Computed values

HCl adsorbed on Si-terminated t-MoSi2(112) was studied in detailed balance with unit sticking on rev-vdW-DF2 (remark: this method missed its lab check on binding energies), where its log10 of the desorption rate constant in s⁻¹ (200 °C) equals 11.5, its log10 of the desorption rate constant in s⁻¹ (300 °C) equals 11.9 and its log10 of the desorption rate constant in s⁻¹ (400 °C) equals 12.1. Within detailed balance with unit sticking on RPBE//rev-vdW-DF2, adsorbed CH2CO on the Si-terminated (011) facet of IrSi (axes chosen so that b < a < c) (remark: the same calculation in rev-vdW-DF2 missed its lab check on binding energies) is found to have a log10 of the desorption rate constant in s⁻¹ (200 °C) of 6.2, a log10 of the desorption rate constant in s⁻¹ (300 °C) of 8.3 and a log10 of the desorption rate constant in s⁻¹ (400 °C) of 9.8. Within detailed balance with unit sticking on optB88-vdW//rev-vdW-DF2, AlH2(hfac)* on Cu(111) (hfac: hexafluoroacetylacetonate) (remark: the same calculation in rev-vdW-DF2 missed its lab check on binding energies; a bond is so stretched that an adsorbate may be little more than its pieces) is found to have a log10 of the desorption rate constant in s⁻¹ (200 °C) of 3.6, a log10 of the desorption rate constant in s⁻¹ (300 °C) of 6.1 and a log10 of the desorption rate constant in s⁻¹ (400 °C) of 7.8. Al(C2H5)2Cp adsorbed on Al/Ni-terminated NiAl(110) was studied in detailed balance with unit sticking on r2SCAN+rVV10//rev-vdW-DF2 (remark: the same calculation in rev-vdW-DF2 missed its lab check on binding energies; some starts fell apart, so it may be short-lived), where its log10 of the desorption rate constant in s⁻¹ (200 °C) equals 1.2, its log10 of the desorption rate constant in s⁻¹ (300 °C) equals 4.3 and its log10 of the desorption rate constant in s⁻¹ (400 °C) equals 6.5. Within detailed balance with unit sticking on r2SCAN+rVV10//rev-vdW-DF2, C2H4 adsorbed on Ru(10-15) (remark: the same calculation in rev-vdW-DF2 missed its lab check on binding energies) is found to have a log10 of the desorption rate constant in s⁻¹ (200 °C) of -4.8, a log10 of the desorption rate constant in s⁻¹ (300 °C) of -1.2 and a log10 of the desorption rate constant in s⁻¹ (400 °C) of 1.4. Within detailed balance with unit sticking on rev-vdW-DF2, adsorbed CH3CH2CH2CH3 on Rh(111) (remark: this method missed its lab check on binding energies) is found to have a log10 of the desorption rate constant in s⁻¹ (200 °C) of 9.8, a log10 of the desorption rate constant in s⁻¹ (300 °C) of 10.8 and a log10 of the desorption rate constant in s⁻¹ (400 °C) of 11.4. Within detailed balance with unit sticking on optB88-vdW//rev-vdW-DF2, atomic Cl adsorbed on Ni/Si-terminated NiSi(010) (axes b < a < c) (remark: the same calculation in rev-vdW-DF2 missed its lab check on binding energies) is found to have a log10 of the desorption rate constant in s⁻¹ (200 °C) of -23.6, a log10 of the desorption rate constant in s⁻¹ (300 °C) of -17.1 and a log10 of the desorption rate constant in s⁻¹ (400 °C) of -12.5. adsorbed MoOI2 on Mo(321) was studied in detailed balance with unit sticking on optB88-vdW//rev-vdW-DF2 (remark: the same calculation in rev-vdW-DF2 missed its lab check on binding energies; a bond is so stretched that an adsorbate may be little more than its pieces; some starts fell apart, so it may be short-lived), where its log10 of the desorption rate constant in s⁻¹ (200 °C) equals -57.5, its log10 of the desorption rate constant in s⁻¹ (300 °C) equals -44.3 and its log10 of the desorption rate constant in s⁻¹ (400 °C) equals -35.0.